First-principles data

* NiRh2S4 (nickel rhodium sulfide) (I41/amd, tetragonal), P incorporated on the S sublattice, 1 in every 16 substituted: PBEsol DOS within ~0.4 eV of EF 0.510 states/eV per atom
* GaAlNAs (Pmn21, orthorhombic): PBEsol+D3(BJ) (remark: doubtful: it includes the strain energy of another functional's geometry) formation energy from the elements -0.59 eV per atom
* CaMgBi, (100) film, about 9 Å thick (on the ordered crystal's own axes), with La for the outermost Ca: PBEsol work function 3.25 eV
* La2AgSi3 (lanthanum silver silicide) (P-6m2, hexagonal): r2SCAN DOS within ~0.4 eV of EF 0.489 states/eV per atom
* SrIr2In2 (I4/mmm), (100) surface, 4.5 Å film: LDA calculated bandgap 0.00 eV
* WPO5 (C2/c, monoclinic), S incorporated on the P sublattice, 1 in every 4 substituted: HSE06 substitution energy E_sub 5.27 eV
* intermetallic Ti2MoAl (P4/mmm, tetragonal): MACE-MPA-0 (machine-learned potential) atomic volume 16.3 Å^3/atom
* intermetallic MgAg6Bi (P-6m2, hexagonal), Cd incorporated on the Ag sublattice (site 2 of 2), 1 in every 18 substituted: r2SCAN+SOC (remark: doubtful: it includes the strain energy of another functional's geometry) substitution energy E_sub -0.09 eV
* B3N2As (P3m1, trigonal), neutral B on the As site (site 1 of 2), 48-site supercell, all Δμ = 0 relative to the elemental phases: r2SCAN energy of formation -3.08 eV
* KBaSb (potassium barium antimonide) (P63/mmc, hexagonal): PBEsol compression modulus 25 GPa
* MoCoNiSi3 (molybdenum cobalt nickel silicide) (Pm, monoclinic): r2SCAN avg. distance from Ni to its 8 NNs 2.370 Å, avg. distance from Co to its 8 NNs 2.351 Å
* zirconium orthogermanate (ZrGeO4) (P21/c, monoclinic): r2SCAN avg. distance from Zr to its 6 NNs 2.095 Å